HSE06 gives KMo2O4 in P-1 a formation energy of -1.9 eV atom⁻¹.

r²SCAN gives the (10-12) face of HfNb3C4 in P-3m1, no. 164 an E_vac − E_F of 4.8 eV.

r²SCAN gives Ba7Cl2F12 in P-6, no. 174 a density of 5.13 g/cm3, a formation energy with respect to competing phases of 2 meV/atom and an E_coh of 5.33 eV atom⁻¹.

HSE06 gives pyrite iron disulphide in Pa-3, no. 205 a calculated smallest direct gap of 2.23 eV.

PBEsol predicts that CaPd2In in Fm-3m, no. 225 has a magnetic moment per atom of 0.0 μ_B/atom.

HSE06 gives monoclinic BaBiO3 in C2/m a calculated smallest direct gap of 1.77 eV.

r²SCAN predicts that copper(II) molybdate in Cm, no. 8 has a magnetic moment per atom of 0.0 μ_B/atom.

r²SCAN gives Bi2MgSnSeS4 in P3m1, no. 156 a compression modulus of 29 GPa.

r²SCAN gives Fe8Os8Al28Si3 in P2, no. 3 a compression modulus of 161 GPa.

r²SCAN predicts that the (110) face of KBa3Zr2Nb2O12 in P-4m2, no. 115 has a surface formation energy of 1.1 J/m2.

r²SCAN predicts that CaTiPd2Bi2 in I-42d, no. 122 has a compression modulus of 85 GPa.

HSE06 predicts that ordered HgGa2Ge0.5Si0.5P4 in P-42m, no. 111 has a volume of 21 Å³ per atom.